1. aluminium in Fm-3m, (111) cleavage through a layer of substitutional Cd on Al sites, Cd areal density 3.63 nm⁻², i.e. 1 per 4 in-plane primitive cells, uncharged cell, interlayer spacing 2.30 Å at the cut: PBEsol on rescaled r2SCAN geometries (remark: the same calculation in r2SCAN missed its lab check) change in relaxed work of separation per Cd atom (bulk-to-surface segregation energy, negative if embrittling) -0.53 eV, relative change in relaxed work of separation with respect to the pure crystal -15.6 %